At the r2SCAN+rVV10 level, the reaction RuCp2 → C10H9Ru* + H* (by C-H scission; RuCp2 = bis(cyclopentadienyl)ruthenium) at a full inhibitor layer of trimethoxy(propyl)silane (bound by Si(nPr)(OMe)3 → SiC6H15O3* + ½ H2; 1.9 per nm²), less one molecule per cell, on clean ruthenium (0001) surface (1.57 nm² periodic slab model) (remark: not checked against measurements) shows a ΔE, separated reactants → adsorbed products of -2.06 eV. According to r2SCAN, monoclinic P21/c ZrO2 with 6.25% cation-site Gd doping and 1.56% of O sites vacant for charge compensation (epitaxially strained to the (001) plane of the polar phase at +2% biaxial strain, in its own lowest-energy orientation, single Zr30Gd2O63 SQS) (remark: not checked against measurements) has a shortest cell edge in the pseudocubic setting of 5.199 angstrom, an intermediate pseudocubic lattice constant of 5.201 angstrom and a longest edge of the pseudocubic cell of 5.398 angstrom. According to dielectric-dependent r2SCAN hybrid on r2SCAN geometries, Be_Ga substitutional defect at a 90° Shockley partial with Ga core in gallium(III) arsenide (#216) (Burgers vector 1/6⟨112⟩, line along ⟨110⟩, glide plane (111), core structure: glide set, with the double-period reconstruction, one defect per 16.0 Å of line) (remark: the same calculation in r2SCAN missed its lab check in Si; includes the potential of a charged line, which depends on the cell) has an Eb to the dislocation (Eb > 0 attractive), EF at midgap, q_core = +1, q_bulk = -1 of 0.15 eV. According to r2SCAN, an O vacancy capturing one H in amorphous In-Zn-O (In:Zn = 2:1) (q = +1, H–In = 1.78 and 2.02 Å, nearest O at 2.70 Å from H) (remark: a learned potential made the glass; this method's wavenumbers just missed their lab check) has a top harmonic frequency among the H vibrations of 1609 1/cm and a Bader net charge on hydrogen of -0.39 e. According to optB88-vdW//rev-vdW-DF2, the reaction Ta((CH3)3CN)(NH)* → Ta((CH3)3CN)N* + H* on N-terminated ε-TaN(10-11) (remark: the same calculation in rev-vdW-DF2 missed its lab check) has a forward barrier Ea,fwd, referenced to the adsorbed reactant of 0.99 eV. According to r2SCAN+rVV10, AlCl3 adsorbed on the clean m-HfO2(-111) surface (undissociated, 0.76 molecules/nm²) (remark: not checked against measurements; counts from the monomer, though the vapour can be largely dimers) has an adsorption energy, defined as E(adsorbate/surface) − E(surface) − E(free adsorbate) of -3.60 eV. According to RPBE ΔSCF on r2SCAN+rVV10 geometries, a C atom (bonded to 2 H, N and C) of intact adsorbed BuNH2 on clean TiN(100) slab (surface coverage 0.86 nm⁻²) (remark: its lab check passed, but had no case like this; the hole is probably overscreened in this small cell) has a binding energy of the C 1s photoemission line (zero at the Fermi level, calibrated using one measured line) of 287.29 eV. At the HSE06 (relaxed in HSE06) level, an O vacancy capturing one H in amorphous In-Zn-O (In:Zn = 1:1) (average over sites) (remark: a learned potential made the glass; not checked against measurements; the RPA puts such levels lower in energy; leaves out sites that trap nothing, so probably too deep for the whole film; some of its traps are shallow in r2SCAN, and may ionise in a larger cell) shows a (−/+) defect level below the bottom of the conduction band of -1.03 eV and a +1/-1 defect level depth below the conduction band edge (positive = below EC), after any hop to a lower-energy site in each charge state of -1.14 eV. According to HSE06 on r2SCAN geometries, an O atom (bonded to 3 In and 1 Zn; 2.70 Å from the defect) at an O vacancy (charge +2; the missing O was bonded to 3 In and 1 Zn; nearest metals In at 2.2 Å, In at 2.4 Å, Zn at 2.5 Å, In at 2.5 Å and Zn at 3.1 Å) in amorphous InGaZnO4 (a-InGaZnO4) (remark: such values missed their lab check; a learned potential made the glass) has an oxygen-17 quadrupolar coupling C_Q of 0.71 MHz. According to r2SCAN+rVV10, monoclinic P21/c HfO2 with 6.25% cation-site Al doping and 1.56% of O sites vacant for charge compensation (zero external stress, random alloy modelled by one Hf30Al2O63 SQS) has a mass density of 9.788 g cm⁻³ and an effective polar phonon frequency of 346 1/cm. According to RPBE on rescaled r2SCAN geometries, a free-standing 0.57 nm thick (110) film of CuAl2 (I4/mcm) (5 atomic layers, both faces Al-terminated and cut 1.35 Å above the next Al layer, with 4.9 H atoms/nm² adsorbed in an ordered layer on the top face, 300 K, current along [001]) (remark: not checked against measurements) has a G_ball/W (ΔEF = -0.2 eV) of 3.26 G₀/nm, a G_ball/W (ΔEF = -0.1 eV) of 4.40 G₀/nm, a G_ball/W (ΔEF = +0.1 eV) of 5.05 G₀/nm and a G_ball/W (ΔEF = +0.2 eV) of 4.28 G₀/nm. According to PBEsol, La-substituted Al0.67Sc0.33N in the rocksalt structure (La cation-site fraction 4.17%) (zero external stress, random alloy modelled by one Al30Sc16La2N48 SQS) (remark: not checked against measurements) has a lattice parameter a of 4.282 angstrom.